First-principles data

rutile titanium dioxide in P42/mnm, B_i, chemical potentials referenced to the elemental phases; rev-vdW-DF2 with HSE06 band edges (remark: a lower state may be missing; not checked against measurements); ΔHf (EF = E_VBM + Eg/2): -4.32 eV; energetically most favorable charge state, Fermi level halfway between VBM and CBM: 3 e
the reaction Mo((CH3)3CN)* + O* → Mo(CH3C(CH2)(CH3)N)* + OH* on Mo(110); optB88-vdW//rev-vdW-DF2 (remark: this method puts whole depositions too far uphill; a bond is so stretched that an adsorbate may be little more than its pieces; a ligand is bound by another atom than usual); reaction energy with each species adsorbed separately: 1.04 eV
reaction H2O + SiBr(SiH3)3 → HBr + Si(OH)(SiH3)3 in aqueous solution, undissociated solutes at 1 mol L⁻¹ in pure water, no explicit solvent molecules; DLPNO-CCSD(T)/CBS//B3LYP-D4 plus ωB97M-V/SMD solvation (remark: checked against only a few measurements); free-energy change ΔG from reactants to products at 25 °C: 30.1 kJ/mol
Si0.5Ge0.5(100)-(2×1), one Cl on each dimer atom, with 6.5 Cl nm⁻² subsequently substituted by F, reaction Cl(surface) + 1/2 F2(g) → F(surface) + 1/2 Cl2(g), in-plane supercell area: 1.23 nm2; rev-vdW-DF2//r2SCAN+rVV10 (remark: r2SCAN+rVV10 missed its lab check on metals; a rebuilt layer, which a real surface needn't reach; one random arrangement of the alloy); average reaction energy from zero to this coverage: -2.00 eV
shorted PbTiO3-based FeCAP (P4mm phase, (001) orientation) with Pt(001) electrodes, 25 cation planes thick, ending in TiO2, fcc Pt strained to fit the film, abrupt single-domain model, planes counted from the interface that the polarization points away from; r2SCAN+rVV10 (remark: not checked against measurements); mean Bader charge per cation in cation plane 25: 2.12 e
NaCl-type MgO with 1 Be substituted for Mg per 16 formula units, (001) epilayer, biaxial strain -2%, SG Cm; DFT (LDA) (remark: not checked against measurements); elastic strain energy relative to the stress-free state: 15.7 meV per formula unit; ⟨σ∥⟩ (tension positive): -7.4 GPa
HfZrO4 (HZO) in Pc, N_O-Si_Hf pair, alloy with ordered site occupancies, energetically preferred defect structure taken separately for each charge; DD-r2SCAN (remark: not checked against measurements); Ω_rel for q = -1 with EF at the valence-band maximum: 8.2 Å3; defect relaxation volume in charge state -1 at EF = E_CBM: 6.0 Å3; rate of change of the formation energy with equibiaxial tensile strain in (001), charge -1, Fermi level at the top of the valence band: -143 meV/%; dE_f/dε (uniaxial stress ∥ [100], tensile ε > 0, q = -1, EF = E_VBM): -35 meV/%
Si(110)-H surface (one H on each top Si atom) at an adsorbed HF coverage of 0.8 per nm², in-plane supercell area: 1.25 nm2; HSE06//r2SCAN+rVV10 (remark: a rebuilt layer, which a real surface needn't reach; r2SCAN+rVV10 missed its lab check on level shifts); HOMO level of the slab's upper half relative to vacuum: -5.39 eV; E_CBM − E_vac for the slab's top half: -3.71 eV
a-InGaZnO4 at a low density of 5.53 g/cm³, Zn atom (bonded to 4 O; to 6 O without the defect; 3.52 Å from the defect) at an O vacancy holding one H (charge -1; as H on metal; the missing O was bonded to 2 In and 1 Ga; nearest metals Ga at 2.0 Å, In at 2.6 Å, In at 2.9 Å, Ga at 2.9 Å and Zn at 3.3 Å); DFT-r2SCAN (remark: not checked against measurements; a learned potential made the glass; metals trap two of the electrons, and in HSE06 such forms are almost never as stable as charge +1; without the cell's charged background, about 0.2 eV higher per unit of positive charge; with the core hole its sign may differ); initial-state Zn 1s core-level binding energy shift relative to the Zn average in the defect-free film: -1.05 eV; change in the atom's initial-state Zn 1s binding energy on introducing the defect: -0.33 eV
W_Nb defect 0.7 Å beneath the Si-terminated (10-12) surface of NbSi2; rev-vdW-DF2; z(W) − z(top atoms of clean surface): -0.88 angstrom; distance of W from the ideal lattice position: 0.13 angstrom; shortest W–Si distance: 2.50 angstrom; Bader effective charge of W: 0.12 e; largest shift in a host atom's position: 0.10 angstrom
AlH2(CH2CHCH2)(ads) → AlH(CH2CHCH2)(ads) + H(ads) on RhAl(110) with mixed Al/Rh termination; RPBE//rev-vdW-DF2 (remark: this method puts whole depositions too far uphill); reaction energy with each species adsorbed separately: -0.12 eV
clean copper (111) surface, RuO4 adsorbed on a full inhibitor layer of butylphosphonic acid (bound by BuPO3H2 → PC4H10O3* + ½ H2; 5.4 per nm²), less one molecule per cell,, in-plane cell area 1.48 nm², pressure of the gas 10 Pa; transition-state theory on rev-vdW-DF2//r2SCAN+rVV10 (remark: not checked against measurements; it binds more strongly between the inhibitors; the adsorbed precursor is ionized, so this holds only at about one per cell; the reference layer relaxed to a lower form; with estimated vibrations); common logarithm of the fraction of sites occupied by the intact molecule at equilibrium at 250 °C, disregarding reactions: -6.1
anatase TiO2 with 2 Ga for Ti and 1 W for Ti in 8 formula units, lowest arrangement found, stress-free, space group Cm, the ideal anatase cell's axes a ≤ b; DFT-PBEsol (remark: the same calculation in PBEsol on the r2SCAN+rVV10 structure missed its lab check); electronic dielectric constant along a: 5.99; high-frequency relative permittivity ε∞ in the b direction: 5.91; ε∞ along c: 5.65
cubic indium oxide, Fe_In, charge 0, spin 5/2, on the In site with 6 O at a mean 2.19 Å, about C2 symmetry, nucleus: In with 6 O at 2.13 to 2.24 Å, 3.83 Å from the atom with the most spin, mean of 2 alike; DFT-HSE06 (remark: the isotropic part lacks core polarization); isotropic part of the ¹¹⁵In hyperfine interaction: 4.02 MHz; anisotropic ¹¹⁵In hyperfine interaction constant b (A∥ = a + 2b): 0.65 MHz
O-site vacancy in 1:5 Ga:Zn amorphous oxide (cation atomic ratio), average of 3 sites, O surrounded by 2 Ga + 1 Zn; DFT-HSE06 (remark: a learned potential made the glass; not checked against measurements); lowest vacancy hopping barrier for a single hop in the +2 charge state: 0.93 eV
[Zn(C3H4N2)(H2O)5]²⁺ in aqueous solution, octahedral, singlet, ligand bound by 1 ring N, protonated at ring N; ligand, in any protonation state: imidazole; B3LYP-D4/C-PCM with no outer waters; bond length d(Zn–N) to the ligand's ring donor atom: 2.046 angstrom; shortest Zn–O(aqua) bond length: 2.155 angstrom; length of the longest zinc–water bond: 2.168 angstrom